Simulation summary

With BLYP+D3(BJ), we obtain for SrCaNI [R3m, no. 160] an average volume per atom of 24.0 A^3/atom.